Calculated properties

| compound | space group | method | net spin moment [μB per atom] |
|---|---|---|---|
| Nb2FeGa3 | P6_3/mmc, no. 194 | HSE06 hybrid DFT | 0.44 |